Simulation summary

According to HSE06, cubic SrVO3 [Pm-3m] has a computed least direct gap of 2.26 eV.
According to HSE06, monoclinic PtSnS4 [C2/m] has a computed least direct gap of 2.38 eV, a computed band gap with spin-orbit coupling of 1.99 eV and a computed least direct gap with spin-orbit coupling of 2.40 eV.
At the HSE06 level, rhombohedral CaGa2Br6 [R3] shows a computed least direct gap of 4.18 eV and a computed band gap with spin-orbit coupling of 4.07 eV.
At the HSE06 level, rhombohedral AcMg3P3 [R-3] shows a computed least direct gap of 2.37 eV, a computed band gap with spin-orbit coupling of 1.98 eV and a computed least direct gap with spin-orbit coupling of 2.36 eV.